Calculated properties

With DFT (PBEsol), we obtain for filled skutterudite Fe₄ThP₁₂ a bulk modulus of 181 GPa. Calculations on BaBON (space group #161) with hybrid DFT (HSE06) yield a volume of 15.5 Å³/atom. Calculations on HfMgSm₂O₆ (space group #14) with DFT (r2SCAN) (remark: 4f moments left out) yield a net moment of 0.00 μB/atom. Calculations on Mo₁₁Ta₂As₄ (space group #12) with DFT (r2SCAN) yield a volume of 16.5 Å³/atom. With DFT (r2SCAN), we obtain for Ni5Be6 (space group Immm) a shear modulus of 92 GPa and a Young's modulus of 234 GPa. Calculations on InTe₃ (space group #129) with r2SCAN+rVV10 yield a net moment of 0.00 μB/atom. With DFT (r2SCAN), we obtain for the (101) surface of Co14Al (space group P42/mnm) a surface energy of 2.30 J/m2. With hybrid DFT (HSE06), we obtain for kyawthuite (BiSbO4) (space group C2/c) a computed least direct gap of 4.39 eV and a computed band gap with spin-orbit coupling of 4.07 eV.